DFT results

Compound	Symmetry	Case	Method	Result
Ti4Ni4Ge2PtSi	Pm	-	PBE	atomic volume 14.1 Å³ per atom
Zr3Ge3N8	R3	O_N center (next to 3 Ge), on 1 of 16 sublattice sites	PBE	lattice constant a 10.23 angstrom; unit-cell edge length c 6.515 angstrom; mean distance between the dopant and its 3 nearest neighbours 2.079 angstrom; per-atom volume change ΔV/V_0 2.317 %